DFT results

| crystal | space group | case | method | substitutional energy [eV] |
|---|---|---|---|---|
| rock-salt hafnium carbide | #225 | bromine on the carbon site (BrC), 1-in-16 replacement | GAM | 2.66 |